NaO (P-62m) was studied in PBE+D3(BJ) (remark: doubtful: it includes the strain energy of another functional's geometry), where its formation energy equals -1.2 eV/atom. In the lab, it shows a formation enthalpy of -510.9 kJ/mol for Na2O2 (298 K).

The (110) surface of Pd (Fm-3m) (6.8 Å film) was studied in DFT (LDA), where its calculated bandgap equals 0.0 eV. Experimentally, bulk Pd (Fm-3m) has a band gap of 0 eV (a metal, no gap).

A nanosheet of 3R-molybdenum disulphide (layer number N = 1) was studied in PBE+D3(BJ), where its effective mass of electrons equals 0.48 m0.

Within PBE0@PBE, the (110) surface of rock-salt RbBr (Fm-3m) (7.4 Å film) is found to have a calculated bandgap of 5.4 eV. When bulk RbBr (rock salt, Fm-3m) is measured, the band gap is 7.2 eV (mostly low-temperature values).

monoclinic SnPtS4 (C2/m) was studied in hybrid DFT (HSE06), where its calculated smallest direct gap equals 2.072 eV.

Within PET-OMAD-S (machine-learned potential), cubic ScIn3N4 (Pm-3m) is found to have an isotropic shear modulus μ (Hill approximation) of 107.9 GPa, an aggregate Young's modulus Y (VRH) of 270.5 GPa, a mixing energy relative to InN and ScN in the Fm-3m structure of 56.27 meV atom⁻¹, a Poisson's ratio (Voigt–Reuss–Hill average) of 0.254, a vL (polycrystal) of 6.586 km s⁻¹ and an isotropic aggregate VS of 3.784 km s⁻¹.

V substituting for Ta in Ta2NbN3 (R32) (1 in 8) was studied in optB88-vdW (remark: doubtful: it includes the strain energy of another functional's geometry), where its substitution energy equals 0.2 eV.

a hexagonal CdZn2Se3(10-10) slab (P63mc) (t_film = 7.1 Å) was studied in DFT (PBEsol), where its calculated smallest direct gap equals 1.484 eV.

Neutral interstitial Ni (Ni_{i}) in tetragonal Co3NiSi8 (I4/mmm) (supercell size: 24 atoms) was studied in DFT (LDA), where its mean density of states in a window of roughly ±0.4 eV centred on EF equals 0.223 states/eV per atom.

cubic ZrV (Pm-3m) was studied in DFT (r2SCAN), where its calculated bandgap equals 0.0 eV.

Within r2SCAN0, α-quartz germania (P3221) is found to have a calculated max. energy gap near EF of 6.503 eV and a calculated occupied-unoccupied gap of 6.503 eV. Experimentally, GeO2 (P3221) has a band gap of 6.6 eV (hexagonal, quartz type).

Within DFT (LDA), L12-ordered NiPt3 (remark: not the ground state) is found to have a mean density of states in a window of roughly ±0.4 eV centred on EF of 1.527 states/eV per atom, a spin polarization ratio near the Fermi energy of -27.63 % and a largest local spin magnetic moment μ_spin of 0.643 μ_B.

a tetragonal ZrNi4As2(001) slab (P42/mnm) (t_film = 9.3 Å) was studied in PET-OMat-S (machine-learned potential), where its surface energy σ equals 1.6 J/m^2.

Within revPBE, a (001) surface slab of aluminum nitride (about 10 Å thick, with scandium in place of the outermost aluminum) is found to have a CBM depth below vacuum of 1.8 eV.

a C11b niobium disilicide(100) slab (I4/mmm) (t_film = 6.6 Å) was studied in DFT (PBE), where its mean density of states in a window of roughly ±0.2 eV centred on EF equals 0.499 states/eV per atom.

Within PBE+D3(BJ), a vanadium atom occupying a W lattice site (site 1 of 4) in trigonal WSeTe (P3m1) (sublattice concentration 1/12) (remark: doubtful) is found to have a net spin magnetisation per cell of 0.124 μ_B and a largest local spin magnetic moment μ_spin of 0.050 μ_B.

A nanosheet of trigonal MoSSe (P-3m1) (layer number N = 1) was studied in HSE06@PBE (remark: doubtful), where its E_vac − E_VBM equals 5.4 eV.

Al substituting for Mo (site 2 of 2) in NbWMo2Se8 (P3m1) (25% Al) was studied in DFT (LDA), where its mean density of states in a window of roughly ±0.4 eV centred on EF equals 0.286 states/eV per atom.

Within r2SCAN+D4, a nanosheet of 4H-cadmium iodide (layer number N = 1) is found to have an effective mass of electrons of 0.47 m0.

Within DFT (PBEsol), rhombohedral AlIn2GaO6 (R3) is found to have a Debye temperature ΘD from the average sound velocity of 537.2 K.

A nanosheet of monoclinic Nb2SeS3Br4 (Cm) (N = 2 layers) was studied in r2SCAN+D3(BJ), where its cleaving energy equals 0.3 J/m^2.

A neutral Au-on-Sb antisite in AuSn2Sb2 (P-1) (30-atom cell) was studied in DFT (PBEsol) (remark: doubtful: the result may have an error that comes from the set-up or the analysis), where its average outward movement of the atoms coordinating the defect site equals 0.070 Å.

an orthorhombic Ru2Rh(001) slab (Cmcm) (t_film = 8.5 Å) was studied in DFT (r2SCAN) (remark: doubtful: it includes the strain energy of another functional's geometry), where its surface energy σ equals 2.6 J/m^2.

a cubic iron(111) slab (Fm-3m) (t_film = 5.9 Å) was studied in CHGNet 0.3.0 (machine-learned potential), where its surface energy σ equals 1.3 J/m^2. When Fe (Im-3m) is measured, the mean surface energy is 1.95 J/m².